Simulation summary

M06-HF gives MgHg₂Zn₂Te₅ (No. 5) a computed band gap of 5.79 eV.